Q: What does r2SCAN give for Y3Si5 on CdSe(10-10)?
A: The specific interface energy γ_i is -0.720 J m-2.

Q: What does HSE06 + spin-orbit coupling give for the Al0.25In0.75As/In0.25Al0.75As0.375Sb0.625 heterojunction on a (001) Al0.25In0.75As substrate?
A: The ΔE_c (In0.25Al0.75As0.375Sb0.625 relative to Al0.25In0.75As) is 0.967 eV, the ΔE_v (Al0.25In0.75As relative to In0.25Al0.75As0.375Sb0.625) is -0.366 eV, the calculated E_g(Al0.25In0.75As) is 0.851 eV and the calculated E_g(In0.25Al0.75As0.375Sb0.625) is 1.45 eV.

Q: What does r2SCAN give for a-SiO2/(Al,W)O_x/a-HfO2 (Al:W = 50:50 in the interlayer) (remark: a learned potential made the glass)?
A: The increase in total thickness (Δd) is 3.17 angstrom and the energy relative to the crystalline oxide, normalised per cation is 0.238 eV.

Q: What does r²SCAN+rVV10 with HSE06 band edges give for P63mc AlN(10-10) on Fm-3m PbS(100)?
A: The ΔE_v (AlN relative to PbS) is -1.82 eV and the ΔE_c (AlN relative to PbS) is 3.38 eV.

Q: What does r²SCAN+rVV10 give for Pd(100) [Fm-3m]/FePd(001) [P4/mmm]?
A: The work of separation is 5.78 J m-2, the minimum atom–atom distance between film and substrate is 2.63 angstrom and the work function of Pd minus that of FePd is 0.751 eV.

Task: estimate the r²SCAN+rVV10 with HSE06 band edges result for the 2D heterostructure WTe2/PtSTe (remark: this method failed a lab check: barrier for holes).
Answer: ΔE_v (PtSTe relative to WTe2) -0.234 eV

Task: estimate the r2SCAN result for a-SiO2/(Ba,Pa)O_x/a-HfO2 (Ba:Pa = 75:25 in the interlayer) (remark: a learned potential made the glass).
Answer: change in threshold voltage -0.950 V, increase in total thickness (Δd) 3.20 angstrom and energy relative to the crystalline oxide, normalised per cation -1.20 eV

Q: What does r²SCAN+rVV10 give for CaZnF4(112) [I4_1/a]/In2Se3(10-10) [P6_1]?
A: The work of separation is 0.567 J m-2, the minimum atom–atom distance between film and substrate is 2.13 angstrom and the interface dipole is -0.541 eV.

Task: estimate the r²SCAN+rVV10 result for GaN(11-20) [P6_3mc]/InVO4(011) [Cmcm].
Answer: work of separation 1.16 J m-2, minimum atom–atom distance between film and substrate 1.88 angstrom and interface dipole -0.547 eV

Task: estimate the r2SCAN result for CsK2LuNb2O8 (P-3).
Answer: enthalpy of formation -2.85 eV/atom

Task: estimate the r²SCAN+rVV10 with HSE06 band edges result for CuAlSe2(110) [I-42d] on top of CdTe(100) [F-43m], coincidence cell 2.
Answer: ΔE_v (CuAlSe2 relative to CdTe) -0.281 eV and ΔE_c (CuAlSe2 relative to CdTe) 0.737 eV

Q: What does r²SCAN+rVV10 give for Ir(100) [Fm-3m]/ScPd3(100) [Pm-3m], coincidence cell 2?
A: The work of separation is 5.60 J m-2, the minimum atom–atom distance between film and substrate is 2.80 angstrom and the work function of Ir minus that of ScPd3 is 1.55 eV.

Q: What does r²SCAN+rVV10 with HSE06 band edges give for CaO(100) [Fm-3m] with a HoHg(100) [Pm-3m] overlayer (remark: this method failed a lab check: a barrier's change between two metals on one substrate; 4f levels left out)?
A: The electron injection barrier is 0.378 eV and the hole injection barrier is 4.93 eV.

Q: What does HSE06 + spin-orbit coupling give for the MgSe/Al0.5625In0.4375P heterojunction on a (110) In0.3125Ga0.6875As substrate?
A: The ΔE_v (MgSe relative to Al0.5625In0.4375P) is -1.25 eV, the calculated E_g(MgSe) is 3.50 eV and the calculated E_g(Al0.5625In0.4375P) is 2.06 eV.

Task: estimate the r²SCAN+rVV10 result for MgO(100) [Fm-3m]/MgBe2N2(10-11) [P-3m1].
Answer: work of separation 1.35 J m-2, minimum atom–atom distance between film and substrate 1.75 angstrom and interface dipole -0.941 eV

Q: What does r²SCAN+rVV10 with HSE06 band edges give for PbClF(001) [P4/nmm] on top of PbZrO3(001) [Pbam]?
A: The ΔE_v (PbClF relative to PbZrO3) is -0.844 eV and the ΔE_c (PbClF relative to PbZrO3) is -0.0906 eV.